First-principles data

Crystal; Case; Functional; Remark; Result
substitutional Ta at the Ir site of the Σ5 (310)[001] symmetric tilt grain boundary in CsCl-type IrAl; one solute atom per 0.85 nm²; PBEsol; not checked against measurements; solute segregation energy to the energetically preferred site from a substitutional site in bulk IrAl (negative if bound) -1.96 eV
a-In–Ga–Zn–O with cation ratio In:Ga:Zn = 1:1:2; "O atom (bonded to 2 In and 1 Zn; 3.36 Å from the defect) at an O vacancy holding one H (charge -1; as H on metal; the missing O was bonded to 2 In and 2 Zn; nearest metals Zn at 1.9 Å, In at 2.1 Å, Zn at 2.7 Å, In at 3.0 Å and Ga at 3.2 Å)"; HSE06 on r²SCAN geometries; "such values missed their lab check; a learned potential made the glass; metals trap two of the electrons, and in HSE06 such forms are almost never as stable as charge +1"; oxygen-17 quadrupolar coupling C_Q 4.67 MHz
gaseous AlH(NCO); name: hydrido(isocyanato)aluminium; G0W0@ωB97X-D3(BJ)//ωB97X-D3(BJ); not checked against measurements; "ionisation energy of occupied level 7, counted from the highest, degenerate levels grouped 17.1 eV; ionisation energy of occupied level 8, counted from the highest, degenerate levels grouped 18.4 eV; ionisation energy of occupied level 9, counted from the highest, degenerate levels grouped 28.7 eV; ionisation energy of occupied level 10, counted from the highest, degenerate levels grouped 33.8 eV"
polar o-HfO2 with 12.5% of the cations replaced by La, placed by filling adjacent cation planes normal to its b axis in turn, and 3.12% of the O sites vacant for compensation; stress-free, Hf28La4O62 cell, single domain, axis 1 the long one and 3 along the polarization as counted from fluorite; r²SCAN+rVV10; -; "e33 (clamped-ion) 0.49 C/m²; relaxed-ion minus clamped-ion piezoelectric constant e33 -2.02 C/m²; unrelaxed-ion elastic constant C33 419 GPa"
reaction Sc(N(CH3)2)3(g) + 3 SiH2I2(g) → ScSi(s) + 2 SiHI3(g) + 3 CH3NCH2(g) + 7/2 H2(g); -; CCSD(T) with measured sublimation enthalpies and rev-vdW-DF2's formation energy of the solid; -; ΔrH(298 K) 2.19 eV
added Ir atom in a-ZrO2; charge +1, mean over cells; HSE06 on r²SCAN geometries; "not checked against measurements; a learned potential made the glass; a saddle is unconfirmed"; migration barrier over 10 Å from the lowest-energy site 3.30 eV
amorphous SiO2 with a surface OH density of 4.1 nm⁻²; band of the umbrella of CH3 bonded to Si (2 modes per cell) at the reacting site after the step O-H* + SiMe3(OMe) → O-SiMe2(OMe)* + CH4, 1.5 nm² cell; r²SCAN+rVV10; "not checked against measurements; one small patch, and a learned potential made the glass; the product may have lower forms"; IIR per cell (E ⊥ surface) 28 km/mol
amorphous In2O3; "In atom (bonded to 6 O; 3.80 Å from the defect) at an O vacancy (charge 0; the missing O was bonded to 4 In; nearest metals In at 1.7 Å, In at 2.2 Å, In at 2.3 Å, In at 2.6 Å and In at 3.8 Å)"; LAK on r²SCAN geometries; "such values missed their lab check, which had only other elements; a learned potential made the glass; it may ionize in a larger cell; includes a lasting rearrangement of the glass"; ¹¹⁵In quadrupolar coupling constant C_Q 157 MHz